With ωB97X-D3(BJ), we obtain for the transition state of the gas-phase addition Nb((CH3)3CN)(N(CH3)2)3 + BCl3 → Nb(BCl2NC(CH3)3)(N(CH3)2)3Cl (step 2 of the 2-step singlet mechanism) a distance between the B and Cl atoms whose bond is broken in the reaction of 2.13 angstrom, a Mayer bond order of the B–Cl bond broken in the reaction of 0.63, a r(Nb–Cl) for the bond made in the reaction of 2.68 angstrom, a bond order (Mayer) of the Nb–Cl bond formed on going from reactants to products of 0.60, a r(B–N) for the bond made in the reaction of 1.45 angstrom and a bond order (Mayer) of the B–N bond formed on going from reactants to products of 1.15.
With ωB97X-D3(BJ), we obtain for the BCl(OH)2 + H2O → B(OH)3 + HCl TS (protolysis, gas phase) (along the singlet reaction coordinate) a B-Cl distance (breaking bond) of 2.37 angstrom, a Mayer bond order of the breaking B–Cl bond of 0.52, a H-O distance (breaking bond) of 1.08 angstrom, a Mayer bond order of the breaking H–O bond of 0.65, a forming B–O bond length of 1.54 angstrom and a Mayer bond order between the bond-forming B and O atoms of 0.86.